Computed values

Mg on Hf's site near the interface of monoclinic HfO2(001) on amorphous SiO2, 1.2 Å into the monoclinic HfO2 from interface 2, at a site bonded to 7 O
functional: HISS
remark: one site in one model; a metastable level in HSE06; involves a charge at which the stack's own anions bond to each other; the same calculation in HSE06 missed its lab check
ε(+2/+1) − E_VBM (monoclinic HfO2): 2.06 eV
ε(+1/0) − E_VBM (monoclinic HfO2): 1.78 eV